Compound & Symmetry & System & Functional & Remark & Result \\
\hline
rhombohedral LaAlO3 & R-3c & vacancy of Al next to interstitial H, charge -2 & r²SCAN & such values missed their lab check, which had only other elements & initial-state chemical shift of the aluminum 2p binding energy for one atom 4.3 Å from the centre of the defect, referenced to the perfect lattice -0.47 eV \\
wurtzite aluminium nitride & P6$_{3}$mc, #186 & $\mathrm{Sc_{Al}}$–$\mathrm{O_{N}}$ complex, charge state +1 & r²SCAN & such values missed their lab check, which had only other elements & Al 2p ΔBE (initial state, defective minus perfect crystal, 3-atom average at 2.4 Å from the defect center) 1.05 eV; initial-state chemical shift of the aluminum 2p binding energy for one atom 3.3 Å from the centre of the defect, referenced to the perfect lattice 0.44 eV \\